Computed values

1. tetragonal ULiN$_2$ in I4$_1$/amd, (0 0 1) facet, 8.3 Å film: DFT (PBEsol) workfunction 1.94 eV
2. orthorhombic RhLaSi$_2$ in Cmcm, (0 0 1) facet, 6.3 Å film: HSE06 hybrid DFT workfunction 3.84 eV
3. TiTaNbRh in F-43m, (110) surface, 6.7 Å film: GAM workfunction 4.22 eV
4. Ni$_4$PtFeMn$_4$, film with its surfaces parallel to the (110) planes, about 9 Å thick (on the ordered crystal's own axes), with Co for the outermost Mn: HISS workfunction 3.95 eV
5. orthorhombic Ni$_3$CoFe$_2$ in Cmmm, (0 1 0) facet, 20.9 Å film: DFT (PBEsol) workfunction 4.81 eV
6. trigonal Ga$_2$NiRh$_3$ in P$\bar{3}$m1, (11$\bar{2}$0) facet, 4.2 Å film: DFT (PBEsol) workfunction 4.92 eV
7. GaZnTi, film with its surfaces parallel to the (11$\bar{2}$0) planes, about 8 Å thick: r2SCAN-L workfunction 4.54 eV
8. hexagonal AuBaO$_2$ in P6$_3$/mmc, (11$\bar{2}$0) facet, 4.2 Å film: DFT (PBEsol) workfunction 4.82 eV